{"formula": "cesium rubidium vanadium nitride (CsRbV₂N₄)", "sg": "F-43m, No. 216", "xc": "HSE06 hybrid DFT", "formation energy from the elements [eV atom⁻¹]": -0.80}